First-principles data

* Pd3Zn [I4/mmm, tetragonal]: HSE density of electronic states g(E) within roughly 0.2 eV on either side of the Fermi level 0.360 states/eV per atom, mean carrier speed at the Fermi energy 3.685 10⁵ m/s
* Ti2IrNi3 [R-3m]: HSE density of electronic states g(E) within roughly 0.2 eV on either side of the Fermi level 0.688 states/eV per atom
* ScZnGa2 [R-3m]: LDA density of electronic states g(E) within roughly 0.2 eV on either side of the Fermi level 0.367 states/eV per atom, mean carrier speed at the Fermi energy 5.594 10⁵ m/s
* Zr2SnSe3Te3 [P3m1], on the lattice of Zr2TiSe3Te3: r2SCAN+rVV10 density of electronic states g(E) within roughly 0.2 eV on either side of the Fermi level 0.231 states/eV per atom
* VO2At [Cmcm, orthorhombic]: GGA-PBEsol density of electronic states g(E) within roughly 0.2 eV on either side of the Fermi level 0.336 states/eV per atom, degree of spin polarisation around EF 56.00 %, highest spin magnetic moment among all atomic sites 1.114 Bohr magnetons
* WV2 [I4/mmm, tetragonal], on the lattice of Ta2W: HSE density of electronic states g(E) within roughly 0.2 eV on either side of the Fermi level 1.206 states/eV per atom, mean carrier speed at the Fermi energy 3.710 10⁵ m/s
* Zr2SSeTe2 [P3m1], at 1 GPa: r²SCAN density of electronic states g(E) within roughly 0.2 eV on either side of the Fermi level 0.141 states/eV per atom
* AgCuY2C [P4/mmm, tetragonal]: HISS density of electronic states g(E) within roughly 0.2 eV on either side of the Fermi level 0.550 states/eV per atom, G_VRH 40.43 GPa, modulus of elasticity (Hill average) 106.0 GPa, second-order elastic constant C11 194.7 GPa, second-order elastic constant C12 40.87 GPa, second-order elastic constant C13 46.45 GPa
* 1T-TaSe2, -2% uniaxial strain along [1-100]: r2SCAN+rVV10 density of electronic states g(E) within roughly 0.2 eV on either side of the Fermi level 0.491 states/eV per atom, mean carrier speed at the Fermi energy 5.483 10⁵ m/s, ΔE vs. the undeformed cell 3.942 meV per atom, axial stress under uniaxial loading (tensile positive) -2.904 GPa
* NbZrCN [P4/mmm, tetragonal]: BEEF-vdW density of electronic states g(E) within roughly 0.2 eV on either side of the Fermi level 0.386 states/eV per atom, mean carrier speed at the Fermi energy 7.358 10⁵ m/s
* Hf3BN2 [Immm, orthorhombic]: LDA density of electronic states g(E) within roughly 0.2 eV on either side of the Fermi level 0.237 states/eV per atom
* AlNiHf4 [I422, tetragonal]: GGA-PBEsol density of electronic states g(E) within roughly 0.2 eV on either side of the Fermi level 1.126 states/eV per atom, G_VRH 23.22 GPa, modulus of elasticity (Hill average) 65.69 GPa, second-order elastic constant C11 172.8 GPa, second-order elastic constant C12 106.3 GPa, second-order elastic constant C13 108.3 GPa